Computed values

Sn₃Si₃N₈ in C2, No. 5, V_Sn× center (site 2 of 2), 28-atom host supercell by mBJ => total spin moment per cell 4 Bohr magnetons, maximum local spin moment 0.604 Bohr magnetons
Ti₂Mo₂S₇Te in P3m1, No. 156, Bi_Ti center (3-fold site), 1/8 substitution by r2SCAN+D3(BJ) => unit-cell parameter a 3.279 Å, lattice parameter c 25.28 Å, average of the 3 shortest interatomic distances from the doping site 2.540 Å, relative change in volume per atom 2.025 %
ScRh6Ga5 in Cmmm by DFT (PBEsol) => bulk modulus B 204 GPa
CsHO in Pnma, No. 62 by r2SCAN+rVV10 => theoretical band-gap energy 4.39 eV
(1 1 0) Hf₂TiNi surface in P4/mmm, No. 123, d_slab = 4.4 Å by PET-OMat-S (machine-learned potential) => E_surf 1.38 J/m²
InAl₄P₅ in I-4m2, No. 119, Al_In× center, supercell size: 50 atoms, reference: pure elements by PET-OMat-S (machine-learned potential) => formation enthalpy -0.88 eV
PdNi₃In₆ in P3m1, No. 156 by SevenNet-0 (machine-learned potential) => bulk modulus B 96 GPa
CuAgTlAlS4 in I-4 by DFT (PBEsol) (remark: doubtful: the gap is so narrow that the bands may be crossed or inverted) => theoretical band-gap energy 0.13 eV